Calculated properties

optPBE-vdW gives Ag<sub>2</sub>Au<sub>3</sub>In<sub>5</sub>Ni<sub>2</sub> [Imm2] (remark: doubtful: it includes the strain energy of another functional's geometry) a mixing energy relative to NiAu<sub>4</sub>Ag and NiIn<sub>4</sub>Ag in the P4/mmm structure of -52.81 meV atom⁻¹.